{"formula": "trigonal Al3C", "sg": "P3, trigonal", "xc": "r2SCAN", "ΔHf [eV/atom]": -0.1}
{"formula": "triclinic VLaF7", "sg": "P-1, triclinic", "xc": "r²SCAN+U+rVV10", "ΔHf [eV/atom]": -3.7}
{"formula": "hexagonal VTiN2", "sg": "P63/mmc, hexagonal", "xc": "r2SCAN", "mass density [g cm⁻³]": 5.71, "cohesive energy of the solid [eV/atom]": 6.33, "Fermi-level density of states [per eV per atom]": 0.394}
{"formula": "tetragonal RuMg", "sg": "P41, tetragonal", "xc": "r2SCAN", "mass density [g cm⁻³]": 6.55, "E_hull (compound itself excluded from the hull) [meV atom⁻¹]": 41, "cohesive energy of the solid [eV/atom]": 4.08, "Fermi-level density of states [per eV per atom]": 0.53}
{"formula": "tetragonal YLaH4", "sg": "I41/amd, tetragonal", "xc": "HSE06", "calculated E_gap [eV]": 0.0}
{"formula": "MgNiO(BO3)", "sg": "Pnma", "xc": "r²SCAN+U", "average volume per atom [Å^3/atom]": 9}
{"formula": "cubic NaSbF6", "sg": "Fm-3m, cubic", "xc": "HSE06", "calculated minimum direct band gap [eV]": 7.71}
{"formula": "cubic Pd3Se4", "sg": "Fd-3m, cubic", "xc": "r2SCAN", "mass density [g cm⁻³]": 7.19, "E_hull (compound itself excluded from the hull) [meV atom⁻¹]": 36, "cohesive energy of the solid [eV/atom]": 3.53, "Fermi-level density of states [per eV per atom]": 0.46}
{"formula": "monoclinic Ni5B3", "sg": "C2/m, monoclinic", "xc": "r2SCAN", "net magnetization [μ_B/atom]": 0.0}
{"formula": "orthorhombic V2Mn2O7", "sg": "Fdd2, orthorhombic", "xc": "r²SCAN+U", "calculated minimum direct band gap [eV]": 1.50, "experiment": "V2Mn2O7 (phase not stated): smallest direct gap = 1.75 eV (film, optical, Tauc plot)"}
{"formula": "monoclinic Mn2SmGe2", "sg": "P21/m, monoclinic", "xc": "r2SCAN", "ΔHf [eV/atom]": -0.5}
{"formula": "CrSeI", "sg": "P-3m1", "xc": "r²SCAN+rVV10", "remark": "the magnetic order is undecided", "largest local moment [Bohr magnetons]": 3.00, "μ_0M_s [T]": 0.45, "energetic preference for ferromagnetism over the lowest-lying alternative ordering [meV per magnetic atom]": 0.4}
{"formula": "Ti4N5", "sg": "I4/m", "case": "(100) surface", "xc": "r2SCAN", "specific surface energy [J/m^2]": 1.5}
{"formula": "monoclinic Ti12Cs23O35", "sg": "Cm, monoclinic", "xc": "r²SCAN+U", "remark": "the magnetic order is undecided", "largest local moment [Bohr magnetons]": 0.38, "μ_0M_s [T]": 0.01, "energetic preference for ferromagnetism over the lowest-lying alternative ordering [meV per magnetic atom]": 0.0}
{"formula": "cubic Fe4ZrMg", "sg": "F-43m, cubic", "xc": "r2SCAN", "ΔHf [eV/atom]": 0.0}
{"formula": "BaSb2Te4", "sg": "P21/c", "xc": "HSEsol", "ΔHf [eV/atom]": -0.7}